Calculated properties

Crystal; Space group; Method; Result
Li₂NiO₂ (lithium nickel oxide); P3̄m1; r2SCAN+DMFT at 600 K; relative contribution of one type of magnetic ion to the states at the poorer band edge (DMFT) 48 %
ZnNi₉O₁₀ (zinc nickel oxide); P1̄; r2SCAN+DMFT at 600 K; relative contribution of one type of magnetic ion to the states at the poorer band edge (DMFT) 0.00 %
Ca₂TaMoO₆ (calcium tantalum molybdenum oxide); P2₁/m; r2SCAN+DMFT at 600 K; relative contribution of one type of magnetic ion to the states at the poorer band edge (DMFT) 47 %
perovskite CaMoO₃; -; r2SCAN+DMFT at 600 K; relative contribution of one type of magnetic ion to the states at the poorer band edge (DMFT) 0.00 %
cobaltous chromate; Cmcm; PBEsol+DMFT at 600 K; "relative contribution of one type of magnetic ion to the states at the poorer band edge (DMFT) 7 %; site-averaged persistent magnetic moment μ_Co in DMFT 2.79 μ_B"
BaCoO₂ (barium cobalt oxide); P3₁21; PBEsol+DMFT at 600 K; relative contribution of one type of magnetic ion to the states at the poorer band edge (DMFT) 51 %
olivine lithium nickel phosphate; -; PBEsol+DMFT at 600 K; relative contribution of one type of magnetic ion to the states at the poorer band edge (DMFT) 69 %
Mg₃NiO₄ (magnesium nickel oxide); Pm3̄m; r2SCAN+DMFT at 600 K; relative contribution of one type of magnetic ion to the states at the poorer band edge (DMFT) 41 %
LiMo2O4; Imma; r2SCAN+DMFT at 600 K; relative contribution of one type of magnetic ion to the states at the poorer band edge (DMFT) 0.00 %
schafarzikite-type CoAs₂O₄; -; PBEsol+DMFT at 600 K; relative contribution of one type of magnetic ion to the states at the poorer band edge (DMFT) 0.00 %
TiTaO₄ (titanium tantalum oxide); I4₁md; r2SCAN+DMFT at 600 K; relative contribution of one type of magnetic ion to the states at the poorer band edge (DMFT) 40 %
NiWO4; P2/c; PBEsol+DMFT at 600 K; relative contribution of one type of magnetic ion to the states at the poorer band edge (DMFT) 4 %